Zr3TiC2Se2 (P3m1, #156) | r2SCAN | CIE L* 70 | CIELAB red-green coordinate a* 3 | CIE b* 9 | C* (CIELAB color) 9
Cu2MnTi3(PO4)6 (P1, #1) | HSE06 | calculated electronic band gap 0.00 eV
Pd2SBr2 (I41/amd, #141) | r²SCAN+rVV10 | calculated electronic band gap 1.03 eV
C4H4N6S2 (C2/c, #15) | r²SCAN+rVV10 | principal component of the electric field gradient at the sulfur site -29.5 ×10²¹ V/m² | S quadrupolar asymmetry parameter ηQ 0.58 | magnitude of the S quadrupole coupling constant 49.6 MHz | highest NQR transition frequency for S 26.1 MHz
Pd3InAl2 (P4/mmm, #123) | r2SCAN | small-sphere absorption in water over the 400–700 nm range 29 μm²/μm³ | small-sphere absorption in water over the 700–1350 nm range 2.9 μm²/μm³
Cs2Ga3(As3O10)(AsO4)2 (C2/c, #15) | HSE06 | calculated electronic band gap 4.76 eV
Li3Y2ScS6 (C2/m) | r2SCAN | Sc–S nearest-neighbor distance 2.61 Å | Li–S nearest-neighbor distance 2.63 Å | Y–S nearest-neighbor distance 2.72 Å
Hf3PdAl3Ge2 (P-62m, #189) | r2SCAN | small-sphere absorption in water over the 400–700 nm range 12 μm²/μm³ | small-sphere absorption in water over the 700–1350 nm range 4.8 μm²/μm³
Cr2MnCo (P4mm, #99) | r2SCAN | avg. Im ε_inter for λ from 800 to 2500 nm 29
Mg3Pd2PtGa3 (P-62m, #189) | r2SCAN | number of electrons in occupied 4p states per Ga atom 2.5 | EF-referenced center of mass of the occupied Ga 4p partial DOS -3.54 eV
Rb2PbU3O12 (R-3m, #166) | r2SCAN | number of electrons in occupied 4p states per Rb atom 6.0 | rubidium 4p band centre (filled states only, valence band top at zero) -9.70 eV | number of electrons in occupied 6s states per Pb atom 1.0 | lead 6s band centre (filled states only, valence band top at zero) -6.97 eV | number of electrons in occupied 6p states per Pb atom 0.8 | lead 6p band centre (filled states only, valence band top at zero) -3.55 eV
Y2GeS (I41/amd, #141) | r2SCAN (remark: metallic, and in good metals electrons carry most of the heat) | bulk/shear modulus ratio 1.43 | longitudinal wave velocity 5.52 km s⁻¹ | shear wave velocity 3.32 km s⁻¹ | average sound speed v_avg 3.68 km s⁻¹ | TD 382 K | theoretical minimum κL 0.83 W/(m K)
SrMo(BO3)2 (R-3, #148) | r²SCAN+U | 300 K effective density of valence-band states NV 9.4e+20 per cm³ | spacing between the uppermost valence band and the next one of like spin 0.00 eV | energy distance to the opposite-spin VBM 1.36 eV
Ba2TeI2 (P-3m1) | r²SCAN+rVV10 | number of electrons in occupied 5p states per I atom 5.7 | iodine 5p band centre (filled states only, valence band top at zero) -1.45 eV
YRhGe (Cmcm, #63) | r2SCAN | number of electrons in occupied 4d states per Y atom 2.1 | EF-referenced center of mass of the occupied Y 4d partial DOS -2.50 eV | number of electrons in occupied 4d states per Rh atom 8.4 | EF-referenced center of mass of the occupied Rh 4d partial DOS -2.80 eV | number of electrons in occupied 4s states per Ge atom 1.3 | EF-referenced center of mass of the occupied Ge 4s partial DOS -9.23 eV
La2Pt6P3 (I41/amd) | r2SCAN | ε1 at 633 nm 2.0 | ε″(633 nm) 17
HgSb2S4 (C2/m, #12) | r²SCAN+rVV10 shifted to the HSE06 gap | static index of refraction (electronic only) 3.15 | clamped-ion dielectric permittivity ε(∞) 9.93 | n at 589 nm 3.72 | long-wavelength refractive-index anisotropy 0.330 | Δn at 589 nm 0.544 | absorption threshold for vertical transitions at α = 1 μm⁻¹ 2.27 eV
Ca2ZrIr4Ge3 (P-4m2, #115) | r2SCAN | Ir–Ge nearest-neighbor distance 2.47 Å | Zr–Ir nearest-neighbor distance 2.62 Å | Ca–Ge nearest-neighbor distance 3.16 Å
Ag2HgSiSe4 (I-42m, #121) | r²SCAN+rVV10 shifted to the HSE06 gap | ordinary refractive index at 589 nm 3.17 | index of refraction for c-polarized light (589 nm) 3.04
CaLa3Ga4 (P4/mmm, #123) | r2SCAN | CIE L* 85 | CIELAB red-green coordinate a* -4 | CIE b* 1 | C* (CIELAB color) 4
ScZrIrZn (F-43m) | r2SCAN | Sc–Ir nearest-neighbor distance 2.85 Å | Sc–Zn nearest-neighbor distance 2.85 Å | Zr–Ir nearest-neighbor distance 2.85 Å
MgSb2Te4 (R-3m, #166) | r²SCAN+rVV10 | volume per atom 31.2 Å³ per atom
GdV6Sn6 (P6/mmm, #191) | r2SCAN | local magnetic moment on Gd 7.17 μB
Fr6IBr5 (C2/m, #12) | r²SCAN+rVV10 | mean Bader atomic volume of francium 46.6 Å^3 | mean Bader atomic volume of iodine 61.4 Å^3 | mean Bader atomic volume of bromine 49.0 Å^3